Calculated properties

the (101̄0) Cu₂InGaO₄ surface [P3̄m1, #164] (10.9 Å slab) was studied in MACE-MPA-0 (machine-learned potential), where its surface energy equals 0.53 J m-2.
Within PET-MAD-S 1.6 (machine-learned potential), the (112̄0) PtCoOSe surface [R3m, #160] (7.7 Å slab) is found to have a surface energy of 0.70 J m-2.
Within DFT (LDA), the (101̄1) In₄Te₃ surface [R3̄m, #166] (3.7 Å slab) (remark: doubtful: it includes the strain energy of another functional's geometry) is found to have a surface energy of 0.54 J m-2.
The (010) surface of Cd3SSeTe [Cm] (8.8 Å film) was studied in DFT-PBE, where its surface energy equals 0.24 J m-2.
the (112̄0) GeC₅ surface [P3m1, #156] (8.3 Å slab) was studied in SCAN (remark: doubtful: it includes the strain energy of another functional's geometry), where its surface energy equals 0.69 J m-2.
Within PET-OMAD-S (machine-learned potential), the (001) facet of clausthalite (PbSe) (6.2 Å slab) is found to have a surface energy of 0.17 J m-2.
The (010) surface of SnSiO4 [Cmmm] (9.6 Å film) was studied in PET-OMAD-S+D3(BJ) (machine-learned potential), where its surface energy equals 1.74 J m-2.
The (100) surface of KAg2SbTe4 [I-42m] (11.0 Å film) was studied in RPBE (remark: doubtful: it includes the strain energy of another functional's geometry), where its surface energy equals 0.06 J m-2.